Simulation summary

*(CH$_3$)$_3$CNH$_2$ → *(CH$_3$)$_3$CNH + *H on Mo(110) predosed with oxygen to 10.7 atoms nm⁻², 1.12 nm² cell / r2SCAN+rVV10//rev-vdW-DF2 (remark: the same calculation in rev-vdW-DF2 missed its lab check on clean surfaces' barriers; the layer has a lower arrangement that the search missed; the barrier may be too high, as the path starts above the reactants' lowest state; the layer rearranges into a higher form than its reference, and a lower one may exist) / activation barrier from the adsorbed reactant: 1.39 eV / energy of the transition state less that on the clean surface, both relative to the gas: 0.65 eV
Ta(CH$_3$O)$_5$* → Ta(CH$_3$O)$_4$* + CH$_3$O* on the N-terminated ε-TaN(10-11) surface / r2SCAN+rVV10//rev-vdW-DF2 (remark: the same calculation in rev-vdW-DF2 missed its lab check) / activation barrier from the adsorbed reactant: 0.47 eV / energy of the transition state relative to the gas-phase reactant: -4.70 eV
the reaction N2O* → NO* + N* on Rh(111) precovered with 9.9 CO per nm², 1.01 nm² cell / r2SCAN+rVV10//rev-vdW-DF2 (remark: the same calculation in rev-vdW-DF2 missed its lab check on clean surfaces' barriers; the barrier may be too high, as the path starts above the reactants' lowest state; the barrier may be too low, as DFT didn't follow the whole path; an earlier saddle may be higher; the slab's lower magnetic state isn't used) / activation barrier from the adsorbed reactant: 0.87 eV / reverse activation barrier from the separately adsorbed products: 1.71 eV / energy of the transition state relative to the gas-phase reactant: 0.12 eV / energy of the transition state less that on the clean surface, both relative to the gas: 0.75 eV
reaction Co(iPr-dad)2* → Co(CH3CH(CH3)NCHCNCH(CH3)CH3)(iPr-dad)* + H* on Si-terminated CoSi2(111) precovered with 0.7 iPr-dad per nm², 1.49 nm² cell, iPr-dad: 1,4-diisopropyl-1,4-diazabutadiene / RPBE//rev-vdW-DF2 (remark: the reactant is unbound in this method, so this means little) / activation barrier from the adsorbed reactant: 1.89 eV
Al–Cl bond cleavage in adsorbed Al(CH$_3$CH(CH$_2$)CH$_3$)Cl to give adsorbed Al(CH$_3$CH(CH$_2$)CH$_3$) and Cl on Al/Ru-terminated RuAl(110) / RPBE//rev-vdW-DF2 / activation barrier from the adsorbed reactant: 0.04 eV
the reaction Ir(hfac)(CO)2* → Ir(CF3C(O)CC(CF3)O)(CO)2* + H* on Ir(111) precovered with 23.0 B per nm², 1.61 nm² cell, hfac: hexafluoroacetylacetonate / optB88-vdW//rev-vdW-DF2 (remark: the same calculation in rev-vdW-DF2 missed its lab check on clean surfaces' barriers; the surface itself rearranges; the layer rearranges into a higher form than its reference, and a lower one may exist; the layer has a lower arrangement that the search missed; the search may have missed a lower arrangement of the layer) / activation barrier from the adsorbed reactant: 2.09 eV
reaction WOF$_4$* → WF$_4$* + O* on Si-terminated tetragonal WSi$_2$(112) precovered with 3.2 N(CH$_3$)$_2$ per nm², 1.24 nm² cell / RPBE//rev-vdW-DF2 (remark: the barrier may be too high, as the path starts above the reactants' lowest state; the surface itself rearranges; a lower path, on which other bonds change too, may exist; only an estimate, as no saddle converged; further bonds break past the saddle; the reactant is unbound in this method, so this means little) / activation barrier from the adsorbed reactant: 1.86 eV
dissociation of adsorbed (CH$_3$)$_3$CNH$_2$ into adsorbed CH$_3$C(CH$_2$)(CH$_3$)NH$_2$ and H on Ru(0001) with 1.3 preadsorbed ethylbenzene molecules per nm², 1.59 nm² cell, PhEt: ethylbenzene / RPBE//rev-vdW-DF2 / activation barrier from the adsorbed reactant: 1.15 eV
reaction AlClI$_2$* → AlClI* + I* on Al-terminated D023-ZrAl$_3$(110) / RPBE//rev-vdW-DF2 (remark: the saddle is mainly another motion than the bond's breaking) / activation barrier from the adsorbed reactant: 0.02 eV / energy of the transition state relative to the gas-phase reactant: -1.51 eV
decomposition of SiClF$_3$* into SiF$_3$* and Cl* over Ni/Si-terminated NiSi(010) (lattice constants ordered b < a < c) / rev-vdW-DF2 (remark: this method missed its lab check) / activation barrier from the adsorbed reactant: 0.43 eV / energy of the transition state relative to the gas-phase reactant: 0.17 eV
the reaction PF3* → PF2* + F* on Pt(111) / optB88-vdW//rev-vdW-DF2 (remark: the same calculation in rev-vdW-DF2 missed its lab check) / activation barrier from the adsorbed reactant: 1.37 eV / energy of the transition state relative to the gas-phase reactant: -0.34 eV
reaction Cu(iPr-amd)* → Cu* + iPr-amd* on Al-terminated θ-CuAl2(001) precovered with 5.5 C2H5 per nm², 1.83 nm² cell, iPr-amd: N,N'-diisopropylacetamidinate / RPBE//rev-vdW-DF2 (remark: the surface itself rearranges; the layer rearranges into a higher form than its reference, and a lower one may exist; an adsorbed state may be short-lived; the reactant is unbound in this method, so this means little) / activation barrier from the adsorbed reactant: 1.06 eV